DFT (r2SCAN) run on CrAlP2 (space group I-42d) finished: volume per atom = 20 Å^3/atom
DFT (r2SCAN) run on HfAg (space group P4/nmm) finished: heat of formation = -0.1 eV/atom
DFT (r2SCAN) run on rhombohedral CuTlF₆ (space group R-3, no. 148) finished: volume per atom = 13 Å^3/atom
r2SCAN+U run on tetragonal Mn₂CoO₆ (space group P4₂/mnm, no. 136) finished: volume per atom = 9 Å^3/atom
hybrid DFT (HSE06) run on tetragonal BeCN₂ (space group P4₂/mmc, no. 131) finished: calculated bandgap = 3.9 eV
DFT (r2SCAN) run on cubic SnCu₃ (space group Pm-3m, no. 221) finished: mass per unit volume = 9.15 g cm⁻³, formation energy ΔEcp relative to the most competing phases = 74 meV per atom, cohesive energy (E_coh) = 3.66 eV/atom, electronic DOS g(EF) = 0.27 per eV per atom [experiment: SnCu3 (phase not stated): density = 8.9 g/cm³ (298 K)]
DFT (PBE) run on ZrCoP (space group Pnma) finished: shear modulus = 117 GPa, Young's modulus of elasticity = 294 GPa
DFT (r2SCAN) run on orthorhombic Sn₆Ru₃Ba (space group Cmcm, no. 63) finished: heat of formation = -0.3 eV/atom
DFT (r2SCAN) run on CsTlPdF6 (space group F-43m) finished: volume per atom = 18 Å^3/atom
hybrid DFT (HSE06) run on tetragonal NiZnO₂ (space group I4₁/amd, no. 141) finished: calculated bandgap = 3.5 eV
DFT (r2SCAN) run on tetragonal Tl₃Ge₂F₁₁ (space group I4/mmm, no. 139) finished: calculated min. direct gap = 5.46 eV
r2SCAN+rVV10 run on tetragonal Zn₂BaSb₂ (space group I4/mmm, no. 139) finished: mass per unit volume = 6.26 g cm⁻³, cohesive energy (E_coh) = 2.85 eV/atom, electronic DOS g(EF) = 0.06 per eV per atom